Fe-Ga compound FeGa [#221], Li_Ga defect, 1 in 16 / r2SCAN / density of states within about 0.4 eV of the Fermi level: 0.777 states/eV per atom / spin polarisation near the Fermi level: -63.70 % / net spin moment of the cell: 36.89 μB / largest spin moment on one atom: 2.645 μB